First-principles data

Calculations on Mg₄Mn₃Ga₃ [Cmcm, no. 63] with DFT-r2SCAN yield an energy of formation of -0.17 eV/atom.
With DFT-r2SCAN, we obtain for CaZnHf2N4 [Cmcm] an energy of formation of -1.44 eV/atom.